DFT results

We ran HSE06 on a Si dangling bond (backed by three Si, a model of the Pb1 centre) with added Br near the interface of SiO$_{2}$ layer on Si(001) (distance from interface 2 into the Si: 0.7 Å) (remark: one site in one model; the site was built around H, so may be tight; a lower structure may be missing; not checked against measurements) and found that its reaction energy ΔE for passivation with a reservoir of Br$_{2}$ molecules (Fermi level in the middle of the silicon band gap, negative when exothermic) is -1.68 eV and its E(products) − E(reactants) for passivation by HBr yielding 1/2 H$_{2}$, with ε$_{F}$ at silicon midgap is -1.13 eV.
When a substrate-free film of 26 cation planes cut parallel to (210) from a halite-type MgO crystal (Fm-3m) (without adsorbed species) is calculated with r2SCAN+rVV10 (remark: not checked against measurements), the average bond length d$_{avg}$ of surface O coordinated to 4 metal atoms is 2.06 Å, the mean QTAIM charge of surface O with 4 nearest-neighbour cations is -1.66 e, the average bond length d$_{avg}$ of surface O coordinated to 5 metal atoms is 2.04 Å and the mean QTAIM charge of surface O with 5 nearest-neighbour cations is -1.66 e.